First-principles data

B-phase VO2 by r2SCAN+U -> mass per unit volume 4.04 g/cm^3, density of states at the Fermi energy 0.25 per eV per atom; vs expt.: density = 4.05 g/cm³ (VO2(B))
hexagonal FeF3 [P6/mmm] by r2SCAN+U -> mass per unit volume 3.01 g/cm^3, formation energy ΔE_cp relative to the most competing phases 19 meV atom⁻¹; vs expt.: FeF3 (R-3c): density = 3.52 g/cm³ (293 K)
tetragonal Tl2PtI6 [P4/mnc] by r2SCAN+rVV10 -> mass per unit volume 7.02 g/cm^3, formation energy ΔE_cp relative to the most competing phases -37 meV atom⁻¹, E_coh 2.62 eV per atom
orthorhombic K3Ag2O4 [Cmcm] by r2SCAN -> mass per unit volume 3.92 g/cm^3, formation energy ΔE_cp relative to the most competing phases -3 meV atom⁻¹, E_coh 3.10 eV per atom
monoclinic Rb2MoO4 by r2SCAN+rVV10 -> mass per unit volume 4.01 g/cm^3, formation energy ΔE_cp relative to the most competing phases -156 meV atom⁻¹, E_coh 5.02 eV per atom; vs expt.: density = 3.85 g/cm³
monoclinic SmMoO4 [C2/c] by r2SCAN+U -> mass per unit volume 6.92 g/cm^3
tetragonal Cs2HgCl4 [I4/mmm] by r2SCAN+rVV10 -> mass per unit volume 4.25 g/cm^3, formation energy ΔE_cp relative to the most competing phases -1 meV atom⁻¹, E_coh 2.82 eV per atom
trigonal Li4BiSe2I3 [P3m1] by r2SCAN+D4 -> mass per unit volume 5.02 g/cm^3, formation energy ΔE_cp relative to the most competing phases 23 meV atom⁻¹
BaAgSb [P4/nmm] by r2SCAN+rVV10 -> mass per unit volume 6.59 g/cm^3, formation energy ΔE_cp relative to the most competing phases 92 meV atom⁻¹, E_coh 3.56 eV per atom, density of states at the Fermi energy 0.06 per eV per atom
Sr2Fe2O5 [P4/mmm] by r2SCAN -> mass per unit volume 5.26 g/cm^3, E_coh 5.38 eV per atom
hexagonal MgTeO3 [P63mc] by PBE -> mass per unit volume 4.32 g/cm^3, formation energy ΔE_cp relative to the most competing phases 25 meV atom⁻¹, E_coh 4.37 eV per atom
La3FeSb6 [C222] by r2SCAN -> mass per unit volume 6.76 g/cm^3, formation energy ΔE_cp relative to the most competing phases 49 meV atom⁻¹, E_coh 4.06 eV per atom, density of states at the Fermi energy 0.32 per eV per atom
SOCl3 [P1] by r2SCAN+D4 -> mass per unit volume 1.95 g/cm^3, formation energy ΔE_cp relative to the most competing phases 39 meV atom⁻¹
rhombohedral MgReO3 [R3c] by r2SCAN -> mass per unit volume 8.03 g/cm^3, formation energy ΔE_cp relative to the most competing phases 121 meV atom⁻¹, E_coh 5.61 eV per atom
orthorhombic NiFe2TiO6 [Imma] by r2SCAN+U -> mass per unit volume 4.78 g/cm^3, formation energy ΔE_cp relative to the most competing phases 80 meV atom⁻¹
rhombohedral Ca4PbO5 [R-3m], spin-restricted by r2SCAN+rVV10 -> mass per unit volume 5.17 g/cm^3, E_coh 5.44 eV per atom
monoclinic NaCu2F6 [C2/c] by r2SCAN -> mass per unit volume 4.39 g/cm^3, formation energy ΔE_cp relative to the most competing phases 28 meV atom⁻¹, E_coh 3.60 eV per atom
tetragonal CuInTe2 [I-42d] by PBE -> mass per unit volume 5.75 g/cm^3, formation energy ΔE_cp relative to the most competing phases -40 meV atom⁻¹, E_coh 2.94 eV per atom, density of states at the Fermi energy 0.003 per eV per atom; vs expt.: density = 6.1 g/cm³ (chalcopyrite), cohesive energy = 2.78 eV per atom (heat of atomization)
tetragonal CoNiBe4 [P4/mmm] by r2SCAN -> mass per unit volume 5.08 g/cm^3, E_coh 4.36 eV per atom, density of states at the Fermi energy 0.25 per eV per atom
hexagonal V2ZnC [P63/mmc] by PBE -> mass per unit volume 6.19 g/cm^3, formation energy ΔE_cp relative to the most competing phases -14 meV atom⁻¹, E_coh 5.32 eV per atom, density of states at the Fermi energy 0.52 per eV per atom
trigonal Re5OsC2 [P-3m1] by r2SCAN -> mass per unit volume 19.36 g/cm^3, formation energy ΔE_cp relative to the most competing phases 87 meV atom⁻¹, E_coh 7.63 eV per atom, density of states at the Fermi energy 0.60 per eV per atom
KBF2(OH)2 [Cc] by r2SCAN+rVV10 -> mass per unit volume 2.27 g/cm^3, formation energy ΔE_cp relative to the most competing phases 21 meV atom⁻¹, E_coh 4.69 eV per atom
orthorhombic SrAc2S4 [Cmcm] by r2SCAN -> mass per unit volume 5.21 g/cm^3, formation energy ΔE_cp relative to the most competing phases 99 meV atom⁻¹, E_coh 5.38 eV per atom
BaP2 [C2/c] by r2SCAN+rVV10 -> mass per unit volume 3.97 g/cm^3, E_coh 4.10 eV per atom
trigonal Na5Fe4O9 [P-3m1] by r2SCAN+U -> mass per unit volume 4.11 g/cm^3, formation energy ΔE_cp relative to the most competing phases 46 meV atom⁻¹, density of states at the Fermi energy 0.12 per eV per atom
tetragonal SmAg2Sn2 [I4/mmm] by r2SCAN -> mass per unit volume 8.43 g/cm^3, formation energy ΔE_cp relative to the most competing phases 60 meV atom⁻¹, density of states at the Fermi energy 0.22 per eV per atom
rhombohedral CaCoF6 [R-3] by r2SCAN+U -> mass per unit volume 3.38 g/cm^3, formation energy ΔE_cp relative to the most competing phases -31 meV atom⁻¹
orthorhombic Sr3Cr2O5 [Immm] by r2SCAN -> mass per unit volume 5.20 g/cm^3, E_coh 5.28 eV per atom
orthorhombic Th2S3 [Pnma] by r2SCAN -> mass per unit volume 7.92 g/cm^3, formation energy ΔE_cp relative to the most competing phases 0 meV atom⁻¹, E_coh 6.38 eV per atom, density of states at the Fermi energy 0.43 per eV per atom; vs expt.: density = 7.87 g/cm³ (Sb2S3 type, theoretical density from lattice parameters, X-ray diffraction)
monoclinic YO(OH) [P21/m] by r2SCAN+rVV10 -> mass per unit volume 4.63 g/cm^3, formation energy ΔE_cp relative to the most competing phases -26 meV atom⁻¹, E_coh 6.01 eV per atom
monoclinic Ca4ZrO6 [C2/m] by r2SCAN+rVV10 -> mass per unit volume 3.69 g/cm^3, formation energy ΔE_cp relative to the most competing phases 77 meV atom⁻¹, E_coh 6.28 eV per atom
tetragonal LiNi3O3F [P4/mmm] by r2SCAN+U -> mass per unit volume 5.75 g/cm^3